At the hybrid DFT (HSE06) level, substitutional C on the Si site with added H near the SiO₂/4H-SiC{0001} interface (0.8 Å into the 4H-SiC from interface 1, the Si face, (0001), of 4H-SiC against SiO2) (remark: one site in one model; the passivant doesn't stay bonded at the defect; not checked against measurements) shows a binding energy (positive if bound) relative to interstitial H 7.0 Å into the 4H-SiC (Fermi level at mid-gap of 4H-SiC) of 2.37 eV.